Calculations on In4As3N (Pm-3m, No. 221) with DFT-LDA (remark: doubtful: it includes the strain energy of another functional's geometry) yield a formation energy referenced to the Fm-3m phases of InN and InAs of 284.3 meV/atom.